Computed values

Q: What does r2SCAN give for CsPtIO6 [P312]?
A: The mean electron mass is 1.90 electron masses.

Task: estimate the r2SCAN result for Cs3Hg2CdF9 [P-3m1].
Answer: mean Bader charge (Cs) 0.92 e, mean Bader charge (Hg) 1.31 e, mean Bader charge (Cd) 1.50 e and mean Bader charge (F) -0.77 e